Simulation summary

crystal & case & theory & remark & result \\
\hline
cyclo[C(CHC)CHCHCHCHCH] adsorbed on Mo(111) & - & rev-vdW-DF2 & this method missed its lab check & formation energy with CH$_4$(g) and H$_2$(g) as reference states 6.26 eV \\
CH$_3$C(CH)OH* on Ru(0001) & - & RPBE//rev-vdW-DF2 & the same calculation in rev-vdW-DF2 missed its lab check & ΔE$_{form}$ with CH$_4$, H$_2$O and H$_2$ gases as the energy reference 3.57 eV \\
O interstitial in amorphous InGaZnO$_4$ & site hosting a peroxo group at defect charge 0, one O neighboring Zn at 1.94 Å and In at 2.19 Å, its partner three In at 2.16, 2.20 and 2.30 Å, Fermi level at the bottom of the conduction band, with respect to 1/2 O$_2$ & HISS & a learned potential made the glass; not checked against measurements, and a related check on crystals missed; one site in one model & energy required to form the defect in charge state 0 0.68 eV; energy required to form the defect in charge state -2 -1.57 eV \\